[r2SCAN] Mn4FeGa (space group C2/m): bulk modulus = 99 GPa
[r2SCAN] ordered Sr0.75Ca0.25Si2 (space group R32): bulk modulus = 65 GPa
[r2SCAN] Mg-Hf-Rh-Zn compound MgHfRhZn (space group F-43m): bulk modulus = 130 GPa
[r2SCAN] MnY6Si2S14 (space group P3): bulk modulus = 72 GPa
[r2SCAN] Rh-Ir-Al compound RhIr3Al4 (space group I4/mmm): bulk modulus = 242 GPa
[r2SCAN+U] MgV5O12 (space group P1): bulk modulus = 127 GPa
[r2SCAN+U] BaNi3FeO8 (barium nickel iron oxide) (space group C2/m): bulk modulus = 96 GPa
[r2SCAN+rVV10] Ba2Hf3S8 (barium hafnium sulfide) (space group C2/m): bulk modulus = 55 GPa
[r2SCAN] Mg3Ga (space group Pm-3m): bulk modulus = 47 GPa
[r2SCAN] Nb2CuSi2 (niobium copper silicide) (space group C2/m): bulk modulus = 197 GPa
[r2SCAN] Ta-Ni compound TaNi4 (space group I4/m): bulk modulus = 236 GPa
[r2SCAN] SrTi2Bi2O (strontium titanium bismuth oxide) (space group P4/mmm): bulk modulus = 69 GPa
[r2SCAN] Ba-Ir-Au-Zn compound Ba2IrAuZn6 (space group Fm-3m): bulk modulus = 67 GPa
[r2SCAN] CaRh6As4 (calcium rhodium arsenide) (space group P-6m2): bulk modulus = 186 GPa
[r2SCAN] CuZr2GeSi3 (space group Cmcm): bulk modulus = 132 GPa
[r2SCAN] Sr-Ag-Au-Ga compound Sr2AgAu3Ga4 (space group P-4m2): bulk modulus = 75 GPa
[r2SCAN] La2NiPdAs2 (lanthanum nickel palladium arsenide) (space group P-6m2): bulk modulus = 100 GPa
[r2SCAN] Y4Ni2In5 (space group P2/m): bulk modulus = 69 GPa
[r2SCAN] Sr-Y-In compound SrY4In5 (space group P4/mmm): bulk modulus = 52 GPa
[r2SCAN] Sc2GaSb (scandium gallium antimonide) (space group Cmcm): bulk modulus = 71 GPa
[r2SCAN] Sc3MgN (scandium magnesium nitride) (space group Pm): bulk modulus = 75 GPa
[r2SCAN+U] CaV3O8 (calcium vanadium oxide) (space group C2/m): bulk modulus = 70 GPa
[r2SCAN] Sr3UN4 (space group P2/c): bulk modulus = 106 GPa
[r2SCAN] Y-Cu-Ga compound Y12Cu6Ga (space group Im-3): bulk modulus = 58 GPa
[r2SCAN] Hf-Pd-Ag compound Hf2Pd2Ag (space group P4/mbm): bulk modulus = 146 GPa
[r2SCAN] YRhSi2 (yttrium rhodium silicide) (space group Cmcm): bulk modulus = 133 GPa
[r2SCAN] BaPdF6 (barium palladium fluoride) (space group R-3m): bulk modulus = 57 GPa
[r2SCAN] V-Mo-Ru compound V3MoRu2 (space group Cmmm): bulk modulus = 262 GPa
[r2SCAN] Cr5SiB2 (space group I4/mcm): bulk modulus = 165 GPa
[r2SCAN] Y3Rh2Pt (space group P4/mmm): bulk modulus = 118 GPa
[r2SCAN] La-Rh-Ir-Sn compound La2Rh3IrSn4 (space group P-4m2): bulk modulus = 123 GPa
[r2SCAN] CaCu2Ge2 (calcium copper germanide) (space group I4/mmm): bulk modulus = 88 GPa